DFT results

compound  space group  functional  bulk modulus B_0 [GPa]
NdSH  P4/nmm  DFT (PBE)  73
zirconium germanide ZrGe  Fm3̄m, no. 225  DFT (LDA)  127
AuIn2  Fm-3m  DFT (r2SCAN)  69
TlAlPAs  Pmm2, no. 25  DFT (PBE)  56
CaF2-type PtAl₂  -  DFT (PBE)  130
HfPd5  F-43m  SevenNet-0 (machine-learned potential)  150
copper cadmium zinc oxide CuCd₂ZnO₄  P3m1, no. 156  PET-OMat-S (machine-learned potential)  100
ordered Ge₁.₅Si₁.₅N₄  R3̄m, no. 166  PET-OMat-S (machine-learned potential)  258